Calculations on Y4AgIn in P4/mmm with MS-PBEl yield an average DOS within approximately ±0.4 eV of the Fermi level of 1.184 states/eV per atom. Calculations on a neutral Pb-site vacancy (VPb) (site 1 of 4) in Pb4SeTe3 in Pm (32-atom supercell) with GGA-PBEsol yield a computed gap between the highest occupied and lowest unoccupied levels of 0.000 eV. With r²SCAN, we obtain for Cu at the Te position (CuTe) (site 4 of 5) in In7Te10 in R32 (1 out of 20) a substitutional energy of 3.07 eV. With DFT-LDA, we obtain for β-gallium monosulfide a computed largest eigenvalue gap in the neighborhood of the Fermi level of 1.483 eV and a computed gap between the highest occupied and lowest unoccupied levels of 1.483 eV. In experiments on it, the band gap is 2.5 eV. With BEEF-vdW, we obtain for the (110) face of Ba8Pt3Pd2 in C2/m (15.3 Å slab) (remark: doubtful: the differences between the cells may be largely numerical noise or rounding) a workfunction of 2.54 eV. Calculations on the (100) face of MgCu2SiSe4 in I-42m (14.2 Å slab) with HSE yield a valence band maximum below the vacuum level of 6.48 eV. Calculations on GaSF in Pnnm with r²SCAN yield a reciprocal of the direction-averaged inverse hole effective mass of 1.255 m₀. With HISS, we obtain for the (110) surface of zircon-type ScVO4 in I41/amd (7.2 Å film) a valence band maximum below the vacuum level of 9.41 eV. Calculations on Ca2CoCuN2 in Pmmm with r²SCAN yield an a-axis length of 3.539 Å, a lattice parameter b of 3.693 Å and a lattice parameter c of 6.899 Å. Calculations on Ge at the P position (GeP) (site 2 of 4) in Ga6AlP4As3 in Imm2 (1 out of 8) with r²SCAN yield an a-axis length of 3.923 Å, a lattice parameter b of 3.923 Å, a lattice parameter c of 39.17 Å, a ⟨d⟩ from the doped site to its 4 NNs of 2.424 Å and a ΔV/V (per-atom volumes) of 0.991 %. With r2SCAN+D3(BJ)-ATM, we obtain for K2Na2HgAs2 in R-3m a computed minimum direct energy gap of 1.090 eV. Calculations on Y4BSe2S in Cmmm with WC yield a computed band gap of 0.00 eV.